Calculated properties

Within DFT (r2SCAN), an Au substitutional on Ti (AuTi) in rutile titanium dioxide (defect charge of +1) (remark: such values missed their lab check, which had only other elements) is found to have a ΔEB(Ti 2p) relative to the perfect crystal (initial state, mean of 2 atoms 3.0 Å from the defect centre) of -0.04 eV.